Simulation summary

compound  symmetry  theory  remark  ΔHf [eV atom⁻¹]
GdTlSe2  R-3m  HSE  -  -1.54
orthorhombic Ba4YSbO8  Cmmm, No. 65  SevenNet-0 (machine-learned potential)  -  -2.69
monoclinic SbSe2  C2/m, No. 12  r2SCAN+D3(BJ)  -  -0.24
LaAlSe2  Cm  HSE  doubtful: it includes the strain energy of another functional's geometry  -1.56